Calculated properties

| formula | symmetry | method | remark | result |
|---|---|---|---|---|
| Ba3MgZn2Cu6 | C2/m | r2SCAN+SOC | doubtful | electronic density of states near the Fermi level (within about 0.4 eV) 0.496 states/eV per atom |
| Au4Li | I4/mmm | PET-OMat-S (machine-learned potential) | - | ΔHf -0.23 eV/atom |